Ag$_{4}$In$_{2}$SnSb in Pmm2, #25, neutral Sn monovacancy, 32 atoms per supercell, pure elements as reference by DFT-PBE => defect formation energy 0.09 eV
TaMoS2Te2 in P-6m2, neutral Te vacancy, 24-atom cell, from the pure elements by DFT-r2SCAN (remark: doubtful: it includes the strain energy of another functional's geometry) => defect formation energy 0.25 eV